Computed values

## cubic Zn2PdRu (Fm-3m, cubic)
MACE-MPA-0 (machine-learned potential) results
enthalpy of formation: -0.20 eV/atom

## monoclinic Pt3Ir6ZrHf2 (C2/m, monoclinic), -0.75% equibiaxial strain in (001)
HSEsol results
density of electronic states g(E) within roughly 0.4 eV on either side of the Fermi level: 0.306 states/eV per atom
elastic strain energy: 3.753 meV/atom
average in-plane normal stress (+ tensile, − compressive): -5.487 GPa